Computed values

crystal; space group; system; functional; remark; ΔEf [eV]
Sr2Zn3Ga5; P-4m2, no. 115; neutral Ga vacancy defect (site 4 of 4), 30-atom cell, from the pure elements; HSE06; doubtful: it includes the strain energy of another functional's geometry; 1.11